{"formula": "BaSrLaMnSiHF4", "sg": "R3m", "xc": "DFT (r2SCAN)", "average volume per atom [Å³ per atom]": 18.6}
{"formula": "Rh₂NiSb₃", "sg": "P6̄m2", "xc": "r2SCAN+rVV10", "heat of formation [eV per atom]": -0.44}